Formula & Space group & System & Functional & Remark & Phonon frequency f_50 at 50% of the accumulated κ$_{ph}$ [THz] & Phonon mean-free-path threshold below which 50% of heat conduction occurs [nm] \\
\hline
rutile GeO2 & P42/mnm & interstitial B, charge +3, no free-carrier scattering, 1e20 defects/cm³, 300 K, relaxation-time approximation & HSE06 (partly with r2SCAN force constants) + T-matrix and Boltzmann transport & the same calculation in r2SCAN missed its lab check on dopants that give free carriers; the defect's scattering is probably a little low & 3.3 & 74 \\